Calculated properties

At the TASK level, a freestanding sheet of ordered MoSSe0.5Te0.5 (space group Pm) (1 layer) shows a calculated band gap Eg of 1.57 eV.

According to DFT (LDA), Pt substituting for Ru in Mo2Ru3Ni3 (space group P-6m2) (1 in 9) has a density of states within about 0.4 eV of the Fermi energy of 0.824 states/eV per atom.

At the DFT (PBEsol) level, a neutral selenium vacancy (VSe) (site 1 of 3) in PtNb2Se6 (platinum niobium selenide) (space group C2/m) (27-atom cell) shows a density of states within about 0.4 eV of the Fermi energy of 0.334 states/eV per atom.

According to r2SCAN+SOC, a neutral tellurium vacancy (VTe) (site 3 of 5) in Ti3Te5 (titanium telluride) (space group P-1) (32-atom cell, Te-rich) (remark: doubtful: it includes the strain energy of another functional's geometry) has an E_form of 2.93 eV.

At the rVV10 level, MnGeSe4 (space group P2/m) shows a ΔEf of -0.27 eV/atom.

At the DFT (PBEsol) level, MgYScPd3 intermetallic (space group I4/mmm) shows a compression modulus of 106 GPa.

At the DFT (r2SCAN) level, ordered Sn1.25Ge0.25Si1.5C (space group Fmm2) shows a D_calc of 4.895 g/cm³, a ⟨dNN⟩ of 2.210 angstrom, an a-axis lattice constant of 7.360 angstrom, a b-axis length of 7.548 angstrom, a lattice constant c of 21.56 angstrom and an average distance from Ge to its 4 nearest neighbors of 2.063 angstrom.

According to HISS, an aluminum-for-silicon substitution (AlSi) (site 4 of 5) in GeSi5C6 (space group Cm) (4% Al) has a density of states within about 0.4 eV of the Fermi energy of 0.052 states/eV per atom.